Computed values

Crystal, Symmetry, Case, Functional, Remark, Result
Ba2NiGe, "R3m, No. 160", -, rev-vdW-DF2, -, density of states within about 0.2 eV of the Fermi level 0.797 states/eV per atom; mean Fermi velocity 2.614 10⁵ m/s
ZrIr4Sn6(001) surface, "I-42m, No. 121", 9.6 Å film, r2SCAN meta-GGA, -, density of states within about 0.2 eV of the Fermi level 0.467 states/eV per atom
V4MnAl(110) surface, "P4/mmm, No. 123", 4.2 Å film, DFT (PBEsol), -, density of states within about 0.2 eV of the Fermi level 1.721 states/eV per atom
ScZr4N4(001) surface, "I4/m, No. 87", 4.5 Å film, r2SCAN meta-GGA, -, density of states within about 0.2 eV of the Fermi level 0.416 states/eV per atom
LaPtAs(11-20) surface, "P-6m2, No. 187", 10.8 Å film, HSE06 hybrid DFT, -, density of states within about 0.2 eV of the Fermi level 0.195 states/eV per atom
Sc3Pd2Zn, -, "(110) film, about 9 Å thick", DFT (PBEsol), -, density of states within about 0.2 eV of the Fermi level 0.792 states/eV per atom
Ti2Sn3SSe9, "Cm, No. 8", "sheet, 2 layers", r2SCAN+D3(BJ), -, density of states within about 0.2 eV of the Fermi level 0.222 states/eV per atom
Mo6Cr7(10-11) surface, "R-3m, No. 166", 12.3 Å film, HSE06 hybrid DFT, -, density of states within about 0.2 eV of the Fermi level 0.660 states/eV per atom
AuAg8, I4/mmm, "(110) surface, 18.2 Å film", r2SCAN+SOC, -, density of states within about 0.2 eV of the Fermi level 0.252 states/eV per atom
Y3PdCu2, P4/mmm, "(110) surface, 7.3 Å film", HSE06 hybrid DFT, -, density of states within about 0.2 eV of the Fermi level 0.678 states/eV per atom
Ba2Pt2Al(10-10) surface, "R-3m, No. 166", 6.3 Å film, SCAN+rVV10, -, density of states within about 0.2 eV of the Fermi level 0.638 states/eV per atom
VMn2Ga(110) surface, "Fm-3m, No. 225", 8.1 Å film, r2SCAN meta-GGA, doubtful, density of states within about 0.2 eV of the Fermi level 0.477 states/eV per atom; spin polarisation near the Fermi level 16.81 %; largest spin moment on one atom 3.856 μB
Sc3Zr, P-6m2, "(11-20) surface, 9.8 Å film", TM, -, density of states within about 0.2 eV of the Fermi level 1.754 states/eV per atom
CsCl-type RhZn(110) surface, -, 6.3 Å film, DFT (PBEsol), -, density of states within about 0.2 eV of the Fermi level 1.022 states/eV per atom
VMo4, C2/m, "(010) surface, 8.7 Å film", rev-vdW-DF2, -, density of states within about 0.2 eV of the Fermi level 0.880 states/eV per atom
Ba2ScO4, I4/mmm, -, WC, -, density of states within about 0.2 eV of the Fermi level 1.172 states/eV per atom